Computed values

formula; system; functional; remark; surface energy (mean of both faces, relative to the crystal and free HF and H2O at 0 K) [J/m2]; energy relative to the bulk monoclinic (P21/c) phase and free HF and H2O at 0 K [meV per cation]; energy of the crystal that it was cut from relative to the bulk monoclinic (P21/c) phase [meV per cation]; energy change from the bare film (per pair of charges put on the faces, taking up HF and giving off H2O, negative if favorable) [eV]; vacuum level at the polarization's positive face minus that at its negative face [eV]
free-standing (111) slab of polar orthorhombic (Pca21) HfO₂ with 5 cation layers; polar axis c, with 1 × (F⁻ added on the positive face and O replaced by F on the negative face) per 45 Å² cell; LDA on r²SCAN+rVV10 geometries; not checked against measurements; 1.04; 339.8; 48.6; -3.532; 0.57